First-principles data

KCu3O2 (space group R-3m) by PBE (remark: without LO-TO splitting) → highest phonon wavenumber at q = 0 (without LO–TO splitting) 620 1/cm
Hf2MoN3 (space group P-3m1) by SevenNet-0 (machine-learned potential) (remark: without LO-TO splitting) → highest phonon wavenumber at q = 0 (without LO–TO splitting) 501 1/cm